DFT results

DyCoGa (Pnma) | r²SCAN | average QTAIM charge of Dy: 1.41 e | average QTAIM charge of Co: -0.73 e | average QTAIM charge of Ga: -0.68 e
rhombohedral BiSrF6 (R-3m) | r²SCAN+rVV10 | average QTAIM charge of Sr: 1.78 e | average QTAIM charge of Bi: 2.54 e | average QTAIM charge of F: -0.72 e
ScTiP2 (R-3m) | r²SCAN | average QTAIM charge of Sc: 1.65 e | average QTAIM charge of Ti: 1.58 e | average QTAIM charge of P: -1.62 e
FeSi-type TcSi | r²SCAN | average QTAIM charge of Tc: -0.30 e | average QTAIM charge of Si: 0.30 e
orthorhombic Zn3Cs2GeP4 (C222) | r²SCAN+rVV10 | average QTAIM charge of Cs: 0.77 e | average QTAIM charge of Zn: 0.64 e | average QTAIM charge of Ge: 0.70 e | average QTAIM charge of P: -1.04 e
tetragonal Co2HfP2 (I4/mmm) | r²SCAN | average QTAIM charge of Hf: 1.81 e | average QTAIM charge of Co: -0.07 e | average QTAIM charge of P: -0.84 e
hexagonal SnPtCa (P-62m) | r²SCAN | average QTAIM charge of Ca: 1.39 e | average QTAIM charge of Pt: -1.54 e | average QTAIM charge of Sn: 0.14 e
trigonal Sb4PTe7 (P-3m1) | r²SCAN+rVV10 | average QTAIM charge of Sb: 0.55 e | average QTAIM charge of P: -0.11 e | average QTAIM charge of Te: -0.30 e